Computed values

GeSnI4, 2D sheet / DFT-PBE (remark: doubtful) / hole mass (harmonic mean over directions): 1.181 m_e
3C-SiC [F-43m], +2.4% uniaxial strain along [001] / GFN1-xTB (tight binding) (remark: doubtful) / hole mass (harmonic mean over directions): 0.771 m_e [experimental value: unstrained SiC (3C, F-43m): hole mass = 0.45 m_e]
wurtzite CdSe [P63mc] / DFT (LDA) / hole mass (harmonic mean over directions): 0.130 m_e [experimental value: hole mass = 0.6 m_e (density-of-states)]
stannous selenide, 2D sheet, in-plane strain: -2%, biaxial / PW91 / hole mass (harmonic mean over directions): 0.097 m_e / energy relative to the unstrained cell: 7.366 meV/atom / mean in-plane stress, positive in tension: -1.212 N/m
SnSi2Ge3 [Cc], -0.75% biaxial strain in the (001) plane / r2SCAN+rVV10 / hole mass (harmonic mean over directions): 0.127 m_e
Ga2Al2P3As [Pm], +3.6% biaxial strain in the (100) plane / DFT-PBEsol / hole mass (harmonic mean over directions): 0.217 m_e / energy relative to the unstrained cell: 28.64 meV/atom / mean in-plane stress, positive in tension: 5.841 GPa
KAsCO [R3m, rhombohedral] / DFT (LDA) (remark: doubtful) / hole mass (harmonic mean over directions): 1.260 m_e
thallium monofluoride, 2D sheet / DFT (r2SCAN) (remark: doubtful) / hole mass (harmonic mean over directions): 1.147 m_e
HfHg2Se4 [I-4, tetragonal] / mBJ / hole mass (harmonic mean over directions): 1.001 m_e
SnCdO2 [Imma, orthorhombic] / DFT (r2SCAN) (remark: doubtful) / hole mass (harmonic mean over directions): 0.440 m_e
NiO [R-3m], +1% uniaxial strain along [11-20] / DFT-PBEsol (remark: doubtful) / hole mass (harmonic mean over directions): 0.976 m_e [experimental value: unstrained NiO (rocksalt, Fm-3m): hole mass = 6 m_e]
SrC2N2S2 [C2/c] / GLLB-SC (remark: doubtful) / hole mass (harmonic mean over directions): 1.722 m_e
red copper oxide [Pn-3m, cubic], (001) biaxial strain, ε_∥ = +2.4%, ε_⊥ = 0 / DFT-PBEsol / hole mass (harmonic mean over directions): 0.461 m_e / energy relative to the unstrained cell: 8.853 meV/atom / mean in-plane stress, positive in tension: 5.710 GPa [experimental value: unstrained Cu2O (Pn-3m): hole mass = 0.58 m_e (cyclotron resonance)]
tetragonal Ruddlesden-Popper Hf2Sr3O7 / DFT-PBE / hole mass (harmonic mean over directions): 1.394 m_e
Ti4CaSrSn2O12 [I4/mmm, tetragonal] / DFT (LDA) / hole mass (harmonic mean over directions): 0.893 m_e
BeHgCdTe3 [P3m1, trigonal], +1.5% strain along [1-100], no Poisson relaxation / DFT-PBE / hole mass (harmonic mean over directions): 0.120 m_e / energy relative to the unstrained cell: 1.178 meV/atom / uniaxial stress, positive in tension: 0.858 GPa
Cd3SeTe2 [Cm, monoclinic], +1% strain along [001], no Poisson relaxation / DFT-PBE / hole mass (harmonic mean over directions): 0.145 m_e
Ge3Si3N8 [P-6] / DFT (LDA) (remark: doubtful) / hole mass (harmonic mean over directions): 4.411 m_e
wurtzite cadmium monosulfide, (11-20) biaxial strain, ε_∥ = +2.4%, ε_⊥ = 0 / rSCAN / hole mass (harmonic mean over directions): 0.381 m_e [experimental value: unstrained CdS (P63mc): hole mass = 0.8 m_e (300 K)]
HfPb2GeN4 [Cm, monoclinic] / DFT-PBE / hole mass (harmonic mean over directions): 0.856 m_e
Ti2Pb3O7 [I4/mmm, tetragonal], in the Pb3Zr2O7 lattice / DFT (r2SCAN) (remark: doubtful) / hole mass (harmonic mean over directions): 2.462 m_e
NbBiLi2O6 [R3, rhombohedral], +0.5% uniaxial strain parallel to [0001] / GLLB-SC (remark: doubtful) / hole mass (harmonic mean over directions): 2.953 m_e
GaIn3O6 [R3, rhombohedral], +1.5% biaxial strain parallel to (0001) / RPBE / hole mass (harmonic mean over directions): 2.660 m_e
Ga2PAs [Pm, monoclinic], -1.2% biaxial strain parallel to (010) / DFT (LDA) / hole mass (harmonic mean over directions): 0.160 m_e / energy relative to the unstrained cell: 3.553 meV/atom / mean in-plane stress, positive in tension: -2.193 GPa
LuScS3 [R-3c, rhombohedral] / DFT-PBEsol / hole mass (harmonic mean over directions): 0.367 m_e
zircon (ZrSiO4), +3% biaxial strain parallel to (100) / DFT-PBE / hole mass (harmonic mean over directions): 2.424 m_e / energy relative to the unstrained cell: 27.98 meV/atom / mean in-plane stress, positive in tension: 12.62 GPa
Ga3PAsSb [Imm2, orthorhombic], +2.4% strain along [001], no Poisson relaxation / GLLB-SC / hole mass (harmonic mean over directions): 0.087 m_e
Cd8S5Se3 [P3m1] / DFT-PBEsol / hole mass (harmonic mean over directions): 0.294 m_e
Hf2PbSiO8 [I-4m2] / DFT-PBEsol / hole mass (harmonic mean over directions): 1.443 m_e
hafnium zirconate [Pmmn, orthorhombic], -2% biaxial strain parallel to (001) / revTPSS / hole mass (harmonic mean over directions): 1.109 m_e
Au2BiSbS4 [Cc], +0.5% uniaxial strain along [001] / DFT-PBE / hole mass (harmonic mean over directions): 0.669 m_e / energy relative to the unstrained cell: 0.004 meV/atom / uniaxial stress, positive in tension: 0.010 GPa
In5Cl9 [R-3c, rhombohedral], external pressure of 6 GPa / DFT-PBEsol / hole mass (harmonic mean over directions): 1.335 m_e